Computed values

compound	space group	method	CIELAB lightness L*	CIELAB a*	b* value	chroma in the CIE L*a*b* colour space
SrLaRhO4	I4mm	r2SCAN meta-GGA	55	4	6	7